| crystal | case | method | remark | result |
|---|---|---|---|---|
| the aqueous cleavage of the B-O bond of B(OH)2-OSi(OH)3 (a cluster model of borosilicate glass) by F⁻ with NH4⁺ | 3 further explicit waters, etchant at 1 mol/L, its parts already together, associative path | ωB97M-V/C-PCM//B3LYP-D4 | this method missed its lab check | Gibbs free energy of association of the separated reactants into the reactant complex at 25 °C 4.6 kJ/mol; G(TS1) − G(separated reactants) for B–F formation at 25 °C 35.2 kJ/mol; ΔG(INT) vs. separated reactants (adduct, 25 °C) -5.0 kJ/mol; ΔG of TS2 vs. separated reactants (B–O cleavage, 25 °C) 54.2 kJ/mol; Gibbs energy ΔG of the post-reactive complex relative to the reactants at infinite separation (25 °C) 1.3 kJ/mol |
| gas-phase ion-pair dissociation e⁻ + GaCl<sub>2</sub> → GaCl⁺ + Cl⁻ + e⁻ | - | PBE0-D3(BJ)//ωB97X-D3(BJ) | not checked against measurements | reaction threshold energy from thermochemistry at 0 K 8.40 eV |
| tetragonal (P42/nmc) Hf0.5Zr0.5O2 with Ge on 6.25% of the cation sites | clamped to the polar phase's (001) plane at -3% biaxial strain, in its own lowest orientation, one quasi-random Hf15Zr15Ge2O64 cell | r²SCAN+rVV10 | the tetragonal cell is distorted, and is tetragonal only on average | mean Bader charge on Ge atoms 2.52 e; mean Bader charge on Hf atoms 2.72 e; mean Bader charge on Zr atoms 2.69 e; mean Bader charge on O atoms -1.35 e |
| the gas-phase reaction B(iBu)3 → BH(iBu)2 + Me2C=CH2 | - | ωB97M(2)//ωB97M-V | the same calculation in ωB97M-V missed its lab check | ΔH‡_298K for a single step 115.8 kJ/mol |